With r2SCAN + one-dimensional multiphonon theory with HSE06 coupling, we obtain for a pair made of substitutional Al on the Si site and a N vacancy (Al_Si–V_N) in β-Si3N4 (N site with Si coordination number 3 and average bond distance 1.73 Å, supercell moment 0 μB for charge +2, 1 μB for charge +1) (remark: a lower electronic state was found; one charge is never the lowest (negative U); the carrier changes its orbital on the way; from an extrapolated curve; other routes probably dominate; such values missed their lab check badly, and real capture can be far faster) a σn(T = 300 K) for direct multiphonon capture of an electron at a defect of charge +2 of 3.8e-21 cm².
With HSE06 + one-dimensional multiphonon theory, we obtain for substitutional Pd on the Al site (Pd_Al) in AlN (total magnetic moment 2 μB for q = +1 and 3 μB for q = 0) (remark: such values missed their lab check badly, and real capture can be far faster) a hole capture cross section by direct multiphonon emission at room temperature for the defect in charge state 0 of 2.6e-15 cm², a hole capture cross section by direct multiphonon emission at 150 K for the defect in charge state 0 of 2.6e-15 cm², a hole capture cross section by direct multiphonon emission at 450 K for the defect in charge state 0 of 3.1e-15 cm², a Cp (300 K, direct multiphonon capture, defect charge q = 0 before capture) of 2.4e-08 cm³/s and a local Arrhenius activation energy of the cross-section for capturing a hole at charge 0, near 300 K of 0.01 eV.
Calculations on interstitial N (N_i) in ordered Hf0.5Zr0.5O2 [Pc] (total magnetic moment 1 μB for q = 0 and 0 μB for q = -1) with r2SCAN + one-dimensional multiphonon theory with HSE06 coupling (remark: one vibration describes it poorly; the host also self-traps holes; from an extrapolated curve; other routes probably dominate; near or past the s-wave limit, so it only shows fast capture; depends on where the coupling is taken; such values missed their lab check badly, and real capture can be far faster) yield a hole capture cross section by direct multiphonon emission at room temperature for the defect in charge state -1 of 9.9e-14 cm².
Calculations on a substitutional N impurity (N_C) in cubic diamond (C) (total magnetic moment 0 μB for q = +1 and 1 μB for q = 0) with r2SCAN + one-dimensional multiphonon theory with HSE06 coupling (remark: the carrier changes its orbital on the way; from an extrapolated curve; other routes probably dominate; near or past the s-wave limit, so it only shows fast capture; such values missed their lab check badly, and real capture can be far faster) yield a σn(T = 300 K) for direct multiphonon capture of an electron at a defect of charge +1 of 1.7e-13 cm².
With r2SCAN + one-dimensional multiphonon theory with HSE06 coupling, we obtain for a Sc vacancy (V_Sc) in C-type Sc2O3 (Sc site with O coordination number 6 and average bond distance 2.12 Å, supercell moment 1 μB for charge +2, 0 μB for charge +1) (remark: the same atoms are lower as another defect; the spin is unsure; may be a broken-symmetry spin state; from an extrapolated curve; such values missed their lab check badly, and real capture can be far faster) a hole capture cross section by direct multiphonon emission at room temperature for the defect in charge state +1 of 1.4e-20 cm².
With DD-r2SCAN + one-dimensional multiphonon theory with HSE06 coupling, we obtain for a pair made of substitutional F on the C site and a C vacancy (F_C–V_C) in 4H-SiC (both on k sites of C, spin moment 0 μB in charge state +3 and 1 μB in charge state +2, metastable in charge state +3) (remark: from an extrapolated curve; other routes probably dominate; such values missed their lab check badly, and real capture can be far faster) a σn(T = 300 K) for direct multiphonon capture of an electron at a defect of charge +3 of 2.2e-24 cm².
With HSE06 + one-dimensional multiphonon theory, we obtain for a pair made of substitutional Li on the Zn site and substitutional N on the O site (Li_Zn–N_O) in InGaZnO4 [P2/m] (cation-ordered structure, O site coordinated by 2 Ga + 2 Zn, average distance 2.03 Å, total magnetic moment 2 μB for q = +2 and 1 μB for q = +1, metastable configuration for q = +1) (remark: one charge is never the lowest (negative U); other routes probably dominate; such values missed their lab check badly, and real capture can be far faster) a hole capture cross section by direct multiphonon emission at room temperature for the defect in charge state +1 of 2.8e-19 cm², a hole capture cross section by direct multiphonon emission at 150 K for the defect in charge state +1 of 2.9e-20 cm², a hole capture cross section by direct multiphonon emission at 450 K for the defect in charge state +1 of 7.6e-19 cm², a Cp (300 K, direct multiphonon capture, defect charge q = +1 before capture) of 2.3e-12 cm³/s and a local Arrhenius activation energy of the cross-section for capturing a hole at charge +1, near 300 K of 0.07 eV.
Calculations on a pair made of substitutional Ge on the Ga site and substitutional Mn on the Ga site (Ge_Ga–Mn_Ga) in GaN (total magnetic moment 4 μB for q = +1 and 5 μB for q = 0) with HISS + one-dimensional multiphonon theory with HSE06 coupling (remark: other routes probably dominate; such values missed their lab check badly, and real capture can be far faster) yield a σn(T = 300 K) for direct multiphonon capture of an electron at a defect of charge +1 of 5e-24 cm².